1. Ni (nickel): LDA net spin moment 0.57 Bohr magnetons per atom [measured: saturation moment per atom 0.6 μB (fcc)]
2. CaSrSn$_2$Se$_6$ in P4/mmm: SevenNet-l3i5 (machine-learned potential) formation enthalpy -0.61 eV atom⁻¹